First-principles data

At the transition-state theory on rev-vdW-DF2//r2SCAN+rVV10 (no better than guessing on published processes) level, the initial uptake of bis(ethylcyclopentadienyl)ruthenium after the inhibitor N,N-dimethylaniline (100 Pa; a layer with a one-molecule gap in each cell wherever it stays) on clean TiN(100) versus NH₂/NH-terminated amorphous Si₃N₄ (4.3 and 4.3 nm⁻², respectively) (gas-phase precursor at a pressure of 10 Pa) (remark: this method missed its lab check on sticking probabilities; first steps on ideal surfaces, not a film's selectivity; one patch of a glass that a learned potential made; the limits are for a further step that takes 1 s or no time; the slab has a lower form; this approach missed its lab check on selectivity) shows a lower bound on log₁₀(r_TiN(100)/r_Si₃N₄) at 150 °C of 14.8, a lower bound on log₁₀(r_TiN(100)/r_Si₃N₄) at 250 °C of 12.1, a lower bound on log₁₀(r_TiN(100)/r_Si₃N₄) at 350 °C of 10.2, an upper end of the estimated range of log10 of the TiN(100)-to-Si₃N₄ uptake rate ratio at 150 °C of 18.7, an upper end of the estimated range of log10 of the TiN(100)-to-Si₃N₄ uptake rate ratio at 250 °C of 15.2 and an upper end of the estimated range of log10 of the TiN(100)-to-Si₃N₄ uptake rate ratio at 350 °C of 12.9.